Calculated properties

The (10-11) face of rhombohedral V7W6 (R-3m, #166) (film thickness 8.4 Å) was studied in r²SCAN, where its work function φ equals 4.30 eV.
Within LDA, a (11-20) film of Y2CuAs2 (about 8 Å thick (on the ordered crystal's own axes), with Ag for the outermost Cu) is found to have a work function φ of 3.73 eV.
The (110) surface of Sc5Ir4Ga (P4/mmm) (4.5 Å film) was studied in PBEsol, where its work function φ equals 3.77 eV.
A (110)-cut slab of Ta3NbMn2 (slab thickness ca. 9 Å, Miller indices {110} in the underlying cubic lattice, Re substitution at the outermost Mn positions) was studied in PBEsol, where its work function φ equals 4.74 eV.
The (10-10) surface of TiTaC2 (P-3m1) (8.9 Å film) was studied in MS-PBEl, where its work function φ equals 3.99 eV.
Within mBEEF, the (010) face of orthorhombic cobalt phosphosulphide (Pmn21, #31) (film thickness 4.4 Å) is found to have a work function φ of 5.40 eV.
Within r²SCAN, the (100) face of tetragonal CaYSe2F (P4/nmm, #129) (film thickness 5.9 Å) (remark: doubtful: the cell's symmetry or starting geometry may have kept it from a lower structure) is found to have a work function φ of 4.75 eV.
The (11-20) face of rhombohedral BaMgAuAg (R3m, #160) (film thickness 7.1 Å) was studied in HSE06, where its work function φ equals 3.02 eV.
Within PBEsol, the (10-10) face of trigonal V2Fe (P-3m1, #164) (film thickness 14.0 Å) is found to have a work function φ of 4.14 eV.
Within vdW-DF2, the (100) surface of Ti2Pd3 (Cmcm) (21.1 Å film) is found to have a work function φ of 5.21 eV.
Within r²SCAN, the (010) surface of In2AlSb3 (Cmc21) (9.1 Å film) is found to have a work function φ of 4.38 eV.
Within r²SCAN, a (101)-cut slab of Ta3WMn2 (slab thickness ca. 12 Å, Miller indices {310} in the underlying cubic lattice, Cr substitution at the outermost Mn positions) (remark: doubtful) is found to have a work function φ of 4.10 eV.
Within LDA, the (101) face of tetragonal Ti4Ru5Sn (P4/mmm, #123) (film thickness 9.0 Å) is found to have a work function φ of 4.01 eV.
Within PBEsol, the (10-10) face of trigonal In2Au2Sn (P-3m1, #164) (film thickness 11.9 Å) is found to have a work function φ of 4.28 eV.
Within PBEsol, the (110) surface of AgIn5 (P4/mmm) (9.2 Å film) is found to have a work function φ of 4.06 eV.
Within HSE06, the (100) face of tetragonal PtIn5 (I4/mcm, #140) (film thickness 3.5 Å) is found to have a work function φ of 3.95 eV.